Calculated properties

1. tetragonal CdLiCsTe2 in I-4m2: MN15-L harmonic average of the effective mass of holes over crystal directions 0.519 m_0